Simulation summary

Boltzmann equation in the hybrid HSE06 run on KYHf3CN4 (R3m) finished: share of the lattice thermal conductivity that is tunnelling between modes at 300 K by the Boltzmann equation in HSE06 = 1.99 %, ratio of the lattice thermal conductivity in HSE06 at 300 K in the best direction to that in the worst = 5.9, lattice thermal conductivity in HSE06 at 300 K in the worst direction = 2.91 W/(m K), mean width of the phonons, as a share of their frequency, in HSE06 at 300 K = 1.3 %, mean lattice thermal conductivity at 300 K by the Boltzmann equation in HSE06 = 12.32 W/(m K)
Boltzmann equation in the hybrid HSE06 run on Ga4SnO8 (C2/m) finished: share of the lattice thermal conductivity that is tunnelling between modes at 300 K by the Boltzmann equation in HSE06 = 2.73 %, ratio of the lattice thermal conductivity in HSE06 at 300 K in the best direction to that in the worst = 2.4, lattice thermal conductivity in HSE06 at 300 K in the worst direction = 8.25 W/(m K), mean width of the phonons, as a share of their frequency, in HSE06 at 300 K = 1.4 %, mean lattice thermal conductivity at 300 K by the Boltzmann equation in HSE06 = 13.14 W/(m K)
Boltzmann equation in the hybrid HSE06 run on MnGa2S4 (I-4) finished: share of the lattice thermal conductivity that is tunnelling between modes at 300 K by the Boltzmann equation in HSE06 = 1.00 %, mean width of the phonons, as a share of their frequency, in HSE06 at 300 K = 1.0 %
Boltzmann equation in the hybrid HSE06 run on PdPtS2 (P42/m) finished: share of the lattice thermal conductivity that is tunnelling between modes at 300 K by the Boltzmann equation in HSE06 = 0.00 %, ratio of the best direction's lattice thermal conductivity to the worst's at 300 K by the Boltzmann equation in HSE06 = 1.31, lattice thermal conductivity in its worst direction at 300 K by the Boltzmann equation in HSE06 = 24.47 W/(m K), mean width of the phonons, as a share of their frequency, at 300 K by the Boltzmann equation in HSE06 = 0.20 %, mean lattice thermal conductivity in HSE06 at 300 K = 29.6 W/(m K)
Boltzmann equation in the hybrid HSE06 run on Ga3AlP4 (P-43m) finished: share of the lattice thermal conductivity that is tunnelling between modes at 300 K by the Boltzmann equation in HSE06 = 0.34 %, ratio of the best direction's lattice thermal conductivity to the worst's at 300 K by the Boltzmann equation in HSE06 = 1.00, lattice thermal conductivity in its worst direction at 300 K by the Boltzmann equation in HSE06 = 62.15 W/(m K), mean width of the phonons, as a share of their frequency, at 300 K by the Boltzmann equation in HSE06 = 0.56 %, mean lattice thermal conductivity in HSE06 at 300 K = 62.1 W/(m K)
Boltzmann equation in the hybrid HSE06 run on Cu5ZnO8 (I-4m2) finished: share of the lattice thermal conductivity that is tunnelling between modes at 300 K by the Boltzmann equation in HSE06 = 3.97 %, mean width of the phonons, as a share of their frequency, at 300 K by the Boltzmann equation in HSE06 = 1.51 %
Boltzmann equation in the hybrid HSE06 run on γ-BiB3O6 finished: share of the lattice thermal conductivity that is tunnelling between modes at 300 K by the Boltzmann equation in HSE06 = 14.18 %, mean width of the phonons, as a share of their frequency, at 300 K by the Boltzmann equation in HSE06 = 1.49 %, mean lattice thermal conductivity in HSE06 at 300 K = 4 W/(m K)
Boltzmann equation in the hybrid HSE06 run on bixbyite Sc2O3 finished: share of the lattice thermal conductivity that is tunnelling between modes at 300 K by the Boltzmann equation in HSE06 = 9.00 %, ratio of the best direction's lattice thermal conductivity to the worst's at 300 K by the Boltzmann equation in HSE06 = 1.00, lattice thermal conductivity in its worst direction at 300 K by the Boltzmann equation in HSE06 = 14.25 W/(m K), mean width of the phonons, as a share of their frequency, at 300 K by the Boltzmann equation in HSE06 = 1.20 %, mean lattice thermal conductivity in HSE06 at 300 K = 14.25 W/(m K) [experimental value: thermal conductivity = 16.5 W/(m K) (bixbyite, 303 K, undoped)]
Boltzmann equation in the hybrid HSE06 run on CuInSeS (I212121) finished: share of the lattice thermal conductivity that is tunnelling between modes at 300 K by the Boltzmann equation in HSE06 = 1.92 %, ratio of the best direction's lattice thermal conductivity to the worst's at 300 K by the Boltzmann equation in HSE06 = 1.06, lattice thermal conductivity in its worst direction at 300 K by the Boltzmann equation in HSE06 = 5.46 W/(m K), mean width of the phonons, as a share of their frequency, in HSE06 at 300 K = 2.9 %, mean lattice thermal conductivity at 300 K by the Boltzmann equation in HSE06 = 5.59 W/(m K)
Boltzmann equation in the hybrid HSE06 run on CuRhO2 (P63/mmc) finished: share of the lattice thermal conductivity that is tunnelling between modes at 300 K by the Boltzmann equation in HSE06 = 1.00 %, ratio of the best direction's lattice thermal conductivity to the worst's at 300 K by the Boltzmann equation in HSE06 = 1.22, lattice thermal conductivity in its worst direction at 300 K by the Boltzmann equation in HSE06 = 90.00 W/(m K), mean width of the phonons, as a share of their frequency, at 300 K by the Boltzmann equation in HSE06 = 0.40 %, mean lattice thermal conductivity in HSE06 at 300 K = 103.4 W/(m K)
Boltzmann equation in the hybrid HSE06 run on Sr2Mn2OSe2F2 (I4/mmm) finished: share of the lattice thermal conductivity that is tunnelling between modes at 300 K by the Boltzmann equation in HSE06 = 14.16 %, mean width of the phonons, as a share of their frequency, at 300 K by the Boltzmann equation in HSE06 = 5.18 %
Boltzmann equation in the hybrid HSE06 run on Pt2Ga2O7 (P2/m) finished: share of the lattice thermal conductivity that is tunnelling between modes at 300 K by the Boltzmann equation in HSE06 = 3.99 %, ratio of the lattice thermal conductivity in HSE06 at 300 K in the best direction to that in the worst = 3.2, lattice thermal conductivity in HSE06 at 300 K in the worst direction = 7.06 W/(m K), mean width of the phonons, as a share of their frequency, in HSE06 at 300 K = 1.2 %, mean lattice thermal conductivity at 300 K by the Boltzmann equation in HSE06 = 12.67 W/(m K)